DFT results

Calculations on gaseous Cr(CO)4(N2) (name: tetracarbonyl(dinitrogen)chromium) with ωB97X-D3(BJ) yield a distance from the Cr centre to the nearest ligand C atom of 1.837 Å, a longest centre–ligand distance r_max(Cr–C) of 1.913 Å, a distance from central Cr to ligand N of 2.016 Å, a minimum bond angle θ(C–Cr–C) of 88 deg, a maximum C-Cr-C angle of 175 deg and a C-Cr-N bond angle (min.) of 92 deg.